DFT results

With DFT-HSE06, we obtain for Cu8Sn [I4/mmm] a volume of 13.1 Å³/atom.

In experiments on SnFe3 (P63/mmc), the ordered moment is 2.27 μB (D0_19, for Fe, 77 K). Calculations on SnFe3 [No. 194] with DFT-r2SCAN yield a density of states within about 0.2 eV of the Fermi level of 0.526 states/eV per atom, a spin polarisation near the Fermi level of -32.56 % and a largest spin moment on one atom of 2.788 μB.

Calculations on fcc Rh (uniaxially strained by +1% along [110]) with r²SCAN-L yield a density of states within about 0.2 eV of the Fermi level of 1.410 states/eV per atom, a mean Fermi velocity of 5.732 10⁵ m/s, an energy relative to the unstrained cell of 1.774 meV/atom and a uniaxial stress, positive in tension of 3.881 GPa.

With DFT-PBEsol, we obtain for In5AuSc [No. 123] (remark: without LO-TO splitting) a top optical phonon of 165 cm-1.